First-principles data

D022 NbPd3 (I4/mmm) by r2SCAN+SOC + Boltzmann transport (remark: the same calculation in r2SCAN missed its lab check) => phonon-limited electrical resistivity along a at 673 K 26.0 micro-ohm cm, ρ_ph along the c axis at 673 K 46.8 micro-ohm cm, phonon-limited electrical resistivity at 673 K, averaged over directions 30.6 micro-ohm cm
*CH3F → *CH3 + *F on NiSi2(111) (Si-terminated) by optB88-vdW//rev-vdW-DF2 (remark: not checked against measurements) => reaction energy relative to isolated adsorbed species, without coadsorbate interactions -2.74 eV
gas-phase reaction CH2CCH2 → CH2CCH + H by ωB97M(2)//PBE0-D3(BJ) => ΔH_rxn at 298 K 380.3 kJ/mol
SiCl2I(ads) → SiCl2(ads) + I(ads) on Ni-terminated δ-Ni2Si(100) (axes b < a < c) by r2SCAN+rVV10//rev-vdW-DF2 (remark: not checked against measurements; a bond is so stretched that an adsorbate may be little more than its pieces) => reaction energy relative to isolated adsorbed species, without coadsorbate interactions -0.50 eV
InGaZnO4 (amorphous), Ga atom (bonded to 6 O; 3.02 Å from the defect) at interstitial H (charge -1; as H on metal; nearest metals Ga at 1.6 Å, Ga at 2.6 Å, In at 2.7 Å, Zn at 2.9 Å and Ga at 3.0 Å) by r2SCAN meta-GGA (remark: not checked against measurements; a learned potential made the glass; usually not the lowest form at this charge; without the cell's charged background, about 0.2 eV higher per unit of positive charge; with the core hole its sign may differ) => initial-state chemical shift of the Ga 1s binding energy from its mean in the defect-free film 0.16 eV, Ga 1s binding energy shift in the initial-state approximation, relative to the same atom without the defect 0.01 eV
clean Ge(001)-2×1, strained by −1.5% in its plane, reaction SiHCl3(g) → SiHCl2* + Cl* (dissociative adsorption; the two halves go to the two atoms of one dimer) at whichever two nearby dimer atoms give the lowest path (bare Ge and bare Ge), 2.48 nm² cell by rev-vdW-DF2//r2SCAN+rVV10 (remark: r2SCAN+rVV10 missed its lab check on barriers) => activation energy from the adsorbed state 0.41 eV, apparent barrier referenced to separated reactants 0.07 eV, E_a,rev 1.41 eV, effective energy barrier (largest climb from any state to any later state on the path) 0.41 eV
the gas-phase dissociative electron attachment e⁻ + GeMe4 → GeMe3⁻ + CH3 by B2GP-PLYP-D3(BJ)//ωB97X-D3(BJ) (remark: not checked against measurements) => thermochemical threshold E_th(0 K) 2.24 eV
TiO2 in its anatase form, (100) film at +2% biaxial strain, space group Imma by DFT-LDA (remark: not checked against measurements) => total-energy difference (strained minus stress-free cell) 25.0 meV per formula unit, average in-plane stress σ_avg (> 0 for tension) 5.7 GPa
monoclinic (P21/c) HfO2 with Sr on 6.25% of the cation sites and compensating vacancies on 3.12% of the O sites, stress-free, one quasi-random Hf30Sr2O62 cell by r2SCAN meta-GGA (remark: not checked against measurements) => ⟨ε_∞⟩ 4.43
a-Si3N4 with 4.3 NH2/nm² and 4.3 NH/nm², H2 adsorbed on a full inhibitor layer of butanoic acid (bound by nPrCOOH + NH2* → C4H7O2* + NH3; 4.3 per nm²), 1.16 nm² cell by rev-vdW-DF2//r2SCAN+rVV10 (remark: r2SCAN+rVV10 missed its lab check on layers' densities and losses; one patch of a glass that a learned potential made; the slab has a lower form) => adsorption energy for molecular (undissociated) adsorption, negative if favourable -0.11 eV
clean β2(2×4) reconstruction of GaAs(001), reaction Ga(C2H5)3(g) → Ga(C2H5)2* + C2H5* (dissociative adsorption; Ga(C2H5)2 goes to the As atom and C2H5 to the Ga atom) at a threefold atom at the trench's edge and the dimer atom that it bears (bare Ga and bare As), 2.55 nm² cell by ωB97M-V//r2SCAN+rVV10 (remark: not checked against measurements) => pre-reaction adsorption energy, negative when bound -1.16 eV, energy change on going from the separated reactants to the product -1.79 eV
reaction HCl* → Cl* + H* on Ni/Si-terminated NiSi(010) (axes b < a < c) by RPBE//rev-vdW-DF2 => apparent activation barrier, referenced to the gas-phase reactant 0.31 eV
pseudomorphic Nb overlayer on Pd(111) by RPBE (remark: the same calculation in r2SCAN+rVV10 missed its lab check on wetting; the slab's magnetism may be an artefact) => formation energy per atom of monolayer 3 relative to the unstrained bulk metal 0.21 eV
product complex of the gas-phase silylation CoCp(CO)2 + SiH4 → Co(SiH3)(CO)2 + CpH, singlet by PW6B95-D3(BJ)//ωB97X-D3(BJ) (remark: not checked against measurements) => H(298 K) − ΣH(free reactants, 298 K) 24.4 kJ/mol
amorphous phase of Si4O5N2, one NH3 molecule, at one cell's bottleneck, in a ring of 7 Si, 3 N and 4 O atoms, centred 2.03 Å from the nearest atom of the undisturbed glass, closest contact H to O 1.94 Å, at the transition state by r2SCAN+rVV10 (remark: a learned potential made the glass; a lower path may be missing) => 7th highest harmonic vibrational wavenumber of the guest in the rigid glass 740 cm⁻¹, 8th highest harmonic vibrational wavenumber of the guest in the rigid glass 460 cm⁻¹, 9th highest harmonic vibrational wavenumber of the guest in the rigid glass 400 cm⁻¹, 10th highest harmonic vibrational wavenumber of the guest in the rigid glass 310 cm⁻¹, 11th highest harmonic vibrational wavenumber of the guest in the rigid glass 220 cm⁻¹
the gas-phase dissociative electron attachment e⁻ + TiCl3(NC4H8) → TiCl3⁻ + NC4H8, ligand: pyrrolidino by B2GP-PLYP-D3(BJ)//ωB97X-D3(BJ) (remark: not checked against measurements) => thermochemical threshold E_th(0 K) 1.43 eV